Calculated properties

compound & system & functional & remark & result \\
\hline
O substituting for N at the Σ13 (510)[001] symmetric tilt grain boundary in rock-salt TiN & substituting for N 2.5 Å from the boundary plane, one solute atom per 0.91 nm² & r²SCAN & not checked against measurements & ΔE_seg from a substitutional site in bulk TiN (negative = attractive) -0.44 eV \\
Zr substituting for Ni at the Σ5 (210)[001] symmetric tilt grain boundary in CsCl-type NiAl & one Zr atom per 0.37 nm² of boundary, pulled along its normal at 0 K with the lateral lattice held, 88-site bicrystal 5.7 Å across at its narrowest with boundaries 14 Å apart & GGA-PBEsol & not checked against measurements & last normal stress before it first gives way 9.5 GPa \\
tungsten thermal ALD on the W(110) surface by alternating WCl6 and HCOOH pulses & doses: 10 Pa for 2 s then 100 Pa for 10 s, with 5 s purges & a mean-field microkinetic model on r²SCAN+rVV10//rev-vdW-DF2 (worse than guessing on published processes) & this model missed its lab check; saturation is unsure, as dense layers rebuild the surface; no growth of W, with solid WCl4 favoured; that may be false, as this functional puts deposition too far uphill & net W loading per cycle at T = 100 °C 0.00 atoms/nm² \\
bare Ir(111) surface & C atom (bonded to 3 H and C; one of 9 alike) of intact adsorbed Ta(NtBu)(NEt2)3, coverage 0.63 per nm² & r²SCAN on r²SCAN+rVV10 geometries & a charge-transfer final state, so the main line may lie higher & Bader charge of C with the core hole (hole charge included) -1.09 e; increase in the adsorbate's Bader electron population with the core hole (an overestimate of the charge transfer) 0.57 \\